Simulation summary

When tetragonal Mn2Co3IrAl2 (P-4m2) is calculated with DFT (r2SCAN), the bulk modulus is 202 GPa.
When cubic Cu7Ag (Fm-3m) is calculated with DFT (r2SCAN), the bulk modulus is 152 GPa.
When tetragonal La2Zn4Ga3Si (P-4m2) is calculated with DFT (r2SCAN), the bulk modulus is 80 GPa.
We ran DFT (r2SCAN) on hexagonal Ta4C2AsP (P-6m2) and found that its bulk modulus is 242 GPa.